With LDA (VWN), we obtain for V2Pt (001) (space group Fmmm) (thickness t = 11.7 Å) a theoretical VBM–CBM gap of 0.00 eV.
Calculations on Pd3NiCu2 (110) (space group P4/mmm) (thickness t = 6.2 Å) with HSE yield a theoretical VBM–CBM gap of 0.00 eV.
Calculations on LaPdMnGe2 (100) (space group I-4m2) (thickness t = 4.2 Å) with LDA+SOC yield a theoretical VBM–CBM gap of 0.00 eV.
When bulk SrCu2SiS4 (trigonal) is measured, the band gap is 3.04 eV. With GGA-PBEsol, we obtain for the (100) surface of SrCu2SiS4 (space group I-42m) (12.3 Å film) a theoretical VBM–CBM gap of 1.55 eV.
With HISS, we obtain for Ba2Cu3O5 (010) (space group Immm) (thickness t = 7.9 Å) a theoretical VBM–CBM gap of 0.00 eV.
With BLYP, we obtain for Au2SnBi (11-20) (space group P-6m2) (thickness t = 6.7 Å) a theoretical VBM–CBM gap of 0.00 eV.
With SG4, we obtain for delta′-Ti2N (space group I41/amd) a theoretical VBM–CBM gap of 0.00 eV.
With HSE, we obtain for BeCdGe2As4 (space group I-4) a theoretical VBM–CBM gap of 1.05 eV.
With HSEsol, we obtain for the (0001) surface of D024 TiPt3 (space group P63/mmc) (4.5 Å film) a theoretical VBM–CBM gap of 0.00 eV.
Calculations on MgCd2S3 (100) (space group Cmc2_1) (thickness t = 18.4 Å) with r2SCAN-L yield a theoretical VBM–CBM gap of 2.34 eV.
With HSE12s, we obtain for a thin (100)-oriented layer of La3Pd (thickness t ≈ 7 Å) a theoretical VBM–CBM gap of 0.00 eV.
Calculations on the (110) surface of Ag4Si (space group P-421c) (7.7 Å film) with HSE yield a theoretical VBM–CBM gap of 0.00 eV.
With HSE, we obtain for CaAlSiO4F (space group C2/c) a theoretical VBM–CBM gap of 7.23 eV.
Calculations on TaAu (space group P4/mmm) with HSE yield a theoretical VBM–CBM gap of 0.00 eV.
Calculations on K2AuAgO4 (010) (space group Amm2) (thickness t = 8.6 Å) with DFT-LDA (remark: doubtful: the gap is so narrow that the bands may be crossed or inverted) yield a theoretical VBM–CBM gap of 0.14 eV.
With HSE, we obtain for Hf4PdCu (110) (space group P4/mmm) (thickness t = 6.7 Å) a theoretical VBM–CBM gap of 0.00 eV.